Simulation summary

- RaHfSe3 in Pnma: r2SCAN+rVV10 bulk modulus B0 39 GPa
- Sc2SnS5 in Imm2: DFT (r2SCAN) bulk modulus B0 50 GPa
- ZnGa2GeN4 in P-42m: DFT (r2SCAN) bulk modulus B0 194 GPa
- Li2Sc2O in Fd-3m: r2SCAN+rVV10 bulk modulus B0 57 GPa
- MgHf2S4 in Fd-3m: DFT (r2SCAN) bulk modulus B0 91 GPa
- stannous bromide in P-3m1: DFT (r2SCAN) bulk modulus B0 10 GPa
- Ca6RuBi2 in P2_1/c: DFT (r2SCAN) bulk modulus B0 25 GPa
- PbPt6O8 in Pm-3: DFT (r2SCAN) bulk modulus B0 201 GPa
- Li2Nb3O6 in P63/mcm: DFT-PBEsol bulk modulus B0 131 GPa
- Hf3TlN in Cmcm: DFT (r2SCAN) bulk modulus B0 148 GPa
- KSrGeNbO6 in F-43m: DFT (r2SCAN) bulk modulus B0 195 GPa
- ZrTiCN in R3m: DFT (r2SCAN) bulk modulus B0 256 GPa
- Pa2AlGe5 in P4/mmm: DFT (r2SCAN) bulk modulus B0 110 GPa
- AuScS2 in R-3m: r2SCAN+rVV10 bulk modulus B0 74 GPa
- Zr2Nb3C4O in R-3m: DFT (r2SCAN) bulk modulus B0 259 GPa
- CaMnB4 in Pbam: DFT (r2SCAN) bulk modulus B0 166 GPa